Within r2SCAN+rVV10, the etch step (*Si)(*SiH)2SiH + H2(g) → (*Si)(*SiH)SiH2 + *SiH2 (H2 breaking the Si-Si chain bond) on H-terminated Si(110) (one H per surface Si atom) (cell area 1.25 nm²) (remark: its k-points omit Γ, so the gap may be too wide) is found to have a vacuum-aligned HOMO level of the starting slab of -5.31 eV and a LUMO level of the slab before the etch step (E_vac = 0) of -3.23 eV.
The reaction O-SiH2(NEt2)* + H → O-SiH2(NEtCHMe)* + H2 (hydrogen abstraction by a radical; following O-H* + SiH2(NEt2)2 → O-SiH2(NEt2)* + HNEt2; the grafted Si is bonded to one O of the surface) on α-cristobalite SiO2(101) at a hydroxyl coverage of 4.9 nm⁻² (one OH per silanol Si) (cell area 1.63 nm²) was studied in r2SCAN+rVV10, where its vacuum-referenced highest occupied level of the unreacted slab equals -6.23 eV, its vacuum-aligned lowest empty level of the slab before the surface reaction equals -1.05 eV and its change in the supercell dipole moment along the outward surface normal from the pre-reaction surface to the TS equals -0.24 e Å.
Within r2SCAN+rVV10, the etch step (*N)2SnF2 + HF(g) + H2O(g) → (*N)SnF3···*NH + H2O(g) (HF adding across the Sn-N back bond, with H2O as the proton's relay; once the site has reacted with 1 HF; Sn in place of the reacting Si atom; the site also has a dative bond to *NH2) on (0001)-oriented β-Si3N4 covered by NH2 and NH species at respective areal densities of 6.0 and 6.0 per nm² (cell area 1.50 nm²) is found to have a vacuum-aligned HOMO level of the starting slab of -4.71 eV, a LUMO level of the slab before the etch step (E_vac = 0) of -1.01 eV and a Δμz per cell (TS − initial surface, z pointing out of the surface) of -0.06 e Å.
Within r2SCAN+rVV10, fluorinated α-Al2O3(0001), with 15.3 bridging F per nm² (1.37 nm² supercell) is found to have a HOMO level of the slab relative to vacuum of -9.32 eV and an E_CBM − E_vac of the slab of -1.61 eV.
Si0.5Ge0.5(100)-(2×1) with one H on each dimer atom, after exchanging 0.8 H per nm² for Br (1.23 nm² supercell) was studied in r2SCAN+rVV10 (remark: one random arrangement of the alloy; this method missed its lab check on level shifts), where its HOMO level of the slab relative to vacuum equals -5.23 eV and its E_CBM − E_vac of the slab equals -3.79 eV.